DFT results

formula; symmetry; case; method; result; expt.
Sc2NiGe6; Cmmm; (151) surface plane, ISPIN = 1; r²SCAN; work function Φ 4.40 eV; -
O1-CoO2; P-3m1; -; r2SCAN+U+rVV10; formation energy -0.81 eV atom⁻¹; -
Rb13Ag2P5; P-3m1; -; r2SCAN+rVV10; B_0 20 GPa; -
Cd3BeO4; Pnma; -; r²SCAN; "density 6.40 g/cm3; decomposition energy ΔE_d (compound minus competing phases) 127 meV/atom; cohesive energy 3.86 eV atom⁻¹"; -
CuMoO4-III; -; -; r2SCAN+U; formation energy -1.56 eV atom⁻¹; formation enthalpy = -225 kcal/mol (298 K)
La3Cu2Sb4; I-42d; (001) surface plane; r²SCAN; surface energy σ 0.80 J/m^2; -
RbLuO2; P63/mmc; -; an estimate of Ce³⁺'s light (r2SCAN+U ΔSCF and a learned potential's force constants, scaled to measurement); estimated Ce³⁺ 5d–4f photoluminescence (PL) energy 2.01 eV; -
CaMgAlPN4; I-4; -; r²SCAN; net magnetization 0.00 Bohr magnetons per atom; -
SnTe5; P2/m; -; r2SCAN+rVV10; B_0 39 GPa; -
LuPa3N4; Cmmm; (100) surface plane; r²SCAN; surface energy σ 1.68 J/m^2; -
Ca3Lu2Ge5; Pnma; (001) surface plane; r²SCAN; surface energy σ 0.99 J/m^2; -
MgHf4N2S4; P2/m; (001) surface plane; r²SCAN; surface energy σ 0.75 J/m^2; -
Y3Al3Ti2O12; Ia-3d; -; r²SCAN; "density 4.59 g/cm3; decomposition energy ΔE_d (compound minus competing phases) 22 meV/atom; cohesive energy 6.84 eV atom⁻¹"; -
L21 Co2TiGa; -; (331) surface plane; r²SCAN; work function Φ 4.00 eV; -
AuSb16F47; P1; no spin; optB86b-vdW; density 4.82 g/cm3; -
Ag3PO4; P-43n; -; r2SCAN, harmonic; "min. optical phonon freq. at Γ (DFT-r2SCAN, neg. if imag.) -30 cm^-1; r2SCAN maximum zone-center phonon frequency without the nonanalytic correction 980 cm^-1; lowest r2SCAN phonon frequency at zone-boundary points q = G/2 (negative if imaginary) -15 cm^-1; frequency of the most unstable phonon mode from r2SCAN (negative, or 0 if all modes are stable) -30 cm^-1; phonon cutoff frequency from r2SCAN 1007 cm^-1"; -
Sc3Al; P63/mmc; -; r²SCAN; calculated band gap E_g 0.00 eV; -
ZnGeO3; P4/mbm; -; r2SCAN+rVV10; average volume per atom 15.2 Å^3/atom; -
NaTl8YTe6; I4/m; -; HSE; calculated band gap E_g 0.65 eV; -
CsKAgTeBr; Cmc21; -; DD-RSH-CAM with spin-orbit coupling; calculated excess of the smallest direct bandgap over the fundamental bandgap at the DD-RSH-CAM level 0.00 eV; -
Hf12Nb37Ge23; Pm; -; r²SCAN; "density 9.44 g/cm3; decomposition energy ΔE_d (compound minus competing phases) 22 meV/atom; cohesive energy 6.16 eV atom⁻¹; electronic density of states at the Fermi level N(E_F) 0.36 per eV per atom"; -
LaNi4Cd; F-43m; -; r²SCAN; "modulus of rigidity 49 GPa; Young's modulus 129 GPa"; -
Cd4BeS5; I-4; (132) surface; r2SCAN+rVV10; "depth of the conduction band minimum below the vacuum level in semilocal DFT 4.38 eV; E_vac − E_VBM (semilocal DFT) 6.40 eV"; -
CuMn2AlO6; P1; -; r2SCAN+U; B_0 194 GPa; -